Q: What does LDA (VWN) give for MnReS₄ in P2/m, No. 10?
A: The density of states N(E) averaged over approximately EF ± 0.2 eV is 0.378 states/eV per atom, the spin polarisation in the vicinity of the Fermi level is -15.99 % and the maximum atom-resolved spin moment is 0.833 Bohr magnetons.